| crystal | symmetry | theory | remark | result |
|---|---|---|---|---|
| AuLiCuPSe4 | I-4 | r²SCAN+SOC | doubtful | directionally averaged hole effective mass (harmonic mean) 0.377 m_e |
| Li2ZnSiSe2S2 | C2 | DFT-PBEsol | - | directionally averaged hole effective mass (harmonic mean) 0.884 m_e; GH 18.97 GPa; polycrystalline Young's modulus (Hill) 49.59 GPa; ν_VRH 0.307; speed of sound (longitudinal, polycrystalline) 4.531 km/s |
| K₂NaRhI₄Br₂ | C2/m | DFT-PBEsol | doubtful | directionally averaged hole effective mass (harmonic mean) 2.842 m_e |
| magnesium cadmium mercury telluride MgCdHgTe₃ | P-4m2 | DFT-r2SCAN | - | directionally averaged hole effective mass (harmonic mean) 0.239 m_e |
| sodium lithium barium phosphide Na₂Li₂BaP₂ | R-3m | DFT-PBEsol | - | directionally averaged hole effective mass (harmonic mean) 0.440 m_e; GH 27.06 GPa; polycrystalline Young's modulus (Hill) 64.89 GPa; c11 79.71 GPa; c12 17.94 GPa |
| ordered KAl₀.₅In₀.₅Te₂ | I-42m | DFT (LDA) | - | directionally averaged hole effective mass (harmonic mean) 0.626 m_e; GH 14.80 GPa; polycrystalline Young's modulus (Hill) 36.88 GPa; c11 39.14 GPa; c12 15.94 GPa |
| Cs2CdSe2 | Ibam | SCAN+rVV10 | doubtful | directionally averaged hole effective mass (harmonic mean) 1.530 m_e |
| KLi2P | R-3m | DFT-r2SCAN | - | directionally averaged hole effective mass (harmonic mean) 0.495 m_e |
| zirconium germanate | C2/m | DFT-PBEsol | doubtful | directionally averaged hole effective mass (harmonic mean) 2.338 m_e |
| barium niobium oxide Ba₂Nb₂O₇ | C2/m | DFT-PBEsol | - | directionally averaged hole effective mass (harmonic mean) 2.568 m_e; GH 15.48 GPa; polycrystalline Young's modulus (Hill) 42.43 GPa; ν_VRH 0.370; speed of sound (longitudinal, polycrystalline) 4.166 km/s |
| LaAsS2 | Cm | DFT-PBEsol | - | directionally averaged hole effective mass (harmonic mean) 1.380 m_e; GH 13.13 GPa; polycrystalline Young's modulus (Hill) 34.48 GPa; ν_VRH 0.313; speed of sound (longitudinal, polycrystalline) 3.492 km/s |
| Zn₃SSeTe | Imm2 | DFT-PBEsol | - | directionally averaged hole effective mass (harmonic mean) 0.232 m_e; GH 28.13 GPa; polycrystalline Young's modulus (Hill) 73.45 GPa; ν_VRH 0.305; speed of sound (longitudinal, polycrystalline) 4.380 km/s |
| MgCd3SSe3 | R3m | rev-vdW-DF2 | - | directionally averaged hole effective mass (harmonic mean) 0.260 m_e |
| Cs2NaInBr5Cl | I4mm | DFT-PBEsol | doubtful | directionally averaged hole effective mass (harmonic mean) 1.182 m_e |
| ordered Mg₀.₅Zn₀.₅SnAs₂ | I-4 | DFT-r2SCAN | - | directionally averaged hole effective mass (harmonic mean) 0.130 m_e; frequency of the highest optical mode at Γ in the computed cell 305.4 1/cm; E_mix (ref. ZnSnAs₂ and MgSnAs₂, both I-42d) 7.649 meV atom⁻¹ |
| Rb₂NaInI₃Cl | Pm | DFT-r2SCAN | - | directionally averaged hole effective mass (harmonic mean) 1.190 m_e; frequency of the highest optical mode at Γ in the computed cell 148.7 1/cm |